First-principles data

crystal & space group & system & method & result \\
\hline
WGeSi(110) surface & #107 & 7.0 Å film & PBE & surface energy per unit area 1.91 J/m^2 \\
BaLaFe2O6 & Fm-3m & - & r2SCAN & calculated VBM–CBM gap 0.00 eV \\
ordered Al$_{0.75}$In$_{0.25}$ & #139 & - & r2SCAN & mean density of states in a window of roughly ±0.2 eV centred on E$_{F}$ 0.384 states/eV per atom; average v$_{F}$ 15.34 10⁵ m/s \\
Ag2Al2SeS3 & C2 & - & MACE-MPA-0 (machine-learned potential) & enthalpy of formation -0.73 eV/atom \\